Simulation summary

| Crystal | Symmetry | Case | Functional | Result |
|---|---|---|---|---|
| LiO3 | Imm2 | (010) surface, 9.9 Å film | HISS | electronic density of states near the Fermi level (within about 0.2 eV) 0.136 states/eV per atom |
| NaBaHgBi | No. 216 | neutral mercury vacancy defect (v_Hg), 32-atom cell, chemical potentials of the pure elements | GGA-PBEsol | defect formation energy 0.4 eV |